[DFT (r2SCAN)] Ge5Si11 (Pm), +2% biaxial strain in the (010) plane: cell parameter a = 6.845 Å, cell length b = 3.849 Å, unit-cell parameter c = 13.08 Å, ρ = 3.239 g/cm³, average nearest-neighbour interatomic distance = 2.390 Å, minimum distance from Ge to its nearest neighbors = 2.399 Å